SnPtS4 [P-3m1] | HSE06+D3(BJ) | calculated E$_{g}$^dir: 2.285 eV
MgCu2GeSe4 [I-42m], +3% uniaxial strain along [001] | HSE | calculated E$_{g}$^dir: 1.239 eV | strain energy: 2.573 meV per atom | applied uniaxial stress (σ > 0 for tension): 1.291 GPa